## ReCoIn (I4mm)
HSE06 results
remark: doubtful: it includes the strain energy of another functional's geometry
energy of formation: 0.39 eV/atom

## PtAgCuAl (Pmmm), +2.25% shear strain between [010] and [100]
EAM (force field) results
remark: doubtful: it relaxed to a cell whose proportions differ from the given one's by over 8%
energy relative to the unstrained cell: 1.638 meV/atom
shear stress: 1.590 GPa

## CaPbSn2O6 (Pmm2)
HSE06@PBE results
theoretical band gap: 3.12 eV

## WHf3S4Se4 (Cm), Cm atomic arrangement with 33% mixed pairs
PET-MAD-S 1.6 (machine-learned potential) results
bulk modulus: 47 GPa

## CsRb2MnO4 (I-42m), at 1.5 GPa
ωB97X results
net moment: 0.25 μB/atom

## Ti2Se (P63/mmc)
PBEsol results
bulk modulus: 122 GPa

## AgNbS3 (P21/m)
r²SCAN+D3(BJ) results
energy of formation: -0.81 eV/atom

## MoPd5Te (P4/mmm)
MACE-MPA-0 (machine-learned potential) results
shear modulus (Hill average): 45.58 GPa
Young's modulus (Hill average): 120.7 GPa
elastic constant C11: 167.5 GPa
elastic constant C12: 101.2 GPa
elastic constant C13: 87.13 GPa
elastic constant C33: 147.7 GPa

## Lu2PBi (P4/nmm)
r2SCAN results
density of states within about 0.2 eV of the Fermi level: 0.153 states/eV per atom

## WMoRuIr5 (Pmm2)
PBEsol results
volume: 14.2 Å³/atom

## Sr3Sb2O8 (R-3m), +2% biaxial strain in the (0001) plane
PBEsol results
mean electron mass: 0.36 m_e

## CsTcF6 (R-3m)
PET-MAD-S 1.6 (machine-learned potential) results
bulk modulus: 14 GPa